DFT results

Ga2TeSe2 in P1, (001) in-plane biaxial strain of +2.4% by SevenNet-l3i5+D3(BJ) (machine-learned potential) => energy relative to the unstrained cell 6.862 meV/atom, mean in-plane stress, positive in tension 1.617 GPa